{"compound": "p(2×1)-O/Mo(110) (0.5 ML, threefold hollow)", "system": "surface Mo atom (bonded to 2 O and 10 Mo, and to O of the adsorbate; 1.1 Å below the adsorbate-free surface's top heavy atom) beside intact adsorbed acetic acid, coverage = 0.89/nm2", "method": "r2SCAN+rVV10", "min. Mo-O bond distance [Å]": 2.04, "longest Mo-O bond distance [Å]": 2.08, "shortest Mo–Mo bond [Å]": 2.62, "longest Mo-Mo bond distance [Å]": 3.20, "Mo–O bond length to the adsorbate [Å]": 2.31}
{"compound": "bare Ir(111)", "system": "Mo atom (in MoO2; bonded to 2 O, and to 2 Ir of the surface) of the adsorbed product of the step MoO2Cl* → MoO2* + Cl* (earlier: MoO2Cl2 dissociates at its bond to Cl), coverage 0.98 per nm²", "method": "r2SCAN+rVV10", "remark": "the product may have lower forms", "min. Mo-O bond distance [Å]": 1.69, "longest Mo-O bond distance [Å]": 1.81, "minimum adsorbate–substrate bond length d(Mo–Ir) [Å]": 2.47, "longest adsorbate–surface Mo–Ir bond [Å]": 2.48, "vertical distance above the highest heavy atom of the adsorbate-free surface [Å]": 2.1}
{"compound": "clean Co(0001) surface", "system": "Mo atom (in MoO2; bonded to 2 O, and to 3 Co of the surface) of the adsorbed product of the step MoO2Cl* → MoO2* + Cl* (earlier: MoO2Cl2 dissociates at its bond to Cl), coverage = 1.19/nm2", "method": "r2SCAN+rVV10", "remark": "the product may have lower forms", "min. Mo-O bond distance [Å]": 1.69, "longest Mo-O bond distance [Å]": 1.92, "minimum adsorbate–substrate bond length d(Mo–Co) [Å]": 2.34, "longest adsorbate–surface Mo–Co bond [Å]": 2.77, "vertical distance above the highest heavy atom of the adsorbate-free surface [Å]": 2.0}
{"compound": "hydroxylated β-Ga2O3(010) (5.8 terminal OH/nm², 5.8 bridging OH/nm²)", "system": "Mo atom (in ClMoO2; bonded to 2 O and Cl, and to 3 O of the surface) of the adsorbed product of the step O-H* + MoO2Cl2 → O-MoO2Cl* + HCl, coverage = 0.73/nm2", "method": "r2SCAN+rVV10", "remark": "the product may have lower forms", "min. Mo-O bond distance [Å]": 1.68, "longest Mo-O bond distance [Å]": 1.74, "r(Mo-Cl) [Å]": 2.32, "minimum adsorbate–substrate bond length d(Mo–O) [Å]": 1.94, "longest adsorbate–surface Mo–O bond [Å]": 2.37, "vertical distance above the highest heavy atom of the adsorbate-free surface [Å]": 0.0}
{"compound": "hydroxylated monoclinic ZrO2(001), with 7.5 bridging OH per nm²", "system": "Mo atom (in ClMoO2; bonded to 2 O and Cl, and to 3 O of the surface) of the adsorbed product of the step O-H* + MoO2Cl2 → O-MoO2Cl* + HCl, coverage 0.93 per nm²", "method": "r2SCAN+rVV10", "remark": "the product may have lower forms", "min. Mo-O bond distance [Å]": 1.69, "longest Mo-O bond distance [Å]": 1.75, "r(Mo-Cl) [Å]": 2.39, "minimum adsorbate–substrate bond length d(Mo–O) [Å]": 1.97, "longest adsorbate–surface Mo–O bond [Å]": 2.22, "vertical distance above the highest heavy atom of the adsorbate-free surface [Å]": 0.9}
{"compound": "monoclinic HfO2(001) hydroxylated to 7.6 bridged OH groups/nm²", "system": "Mo atom (in ClMoO2; bonded to 2 O and Cl, and to 3 O of the surface) of the adsorbed product of the step O-H* + MoO2Cl2 → O-MoO2Cl* + HCl, coverage = 0.95/nm2", "method": "r2SCAN+rVV10", "remark": "the product may have lower forms", "min. Mo-O bond distance [Å]": 1.69, "longest Mo-O bond distance [Å]": 1.75, "r(Mo-Cl) [Å]": 2.37, "minimum adsorbate–substrate bond length d(Mo–O) [Å]": 1.98, "longest adsorbate–surface Mo–O bond [Å]": 2.23, "vertical distance above the highest heavy atom of the adsorbate-free surface [Å]": 1.0}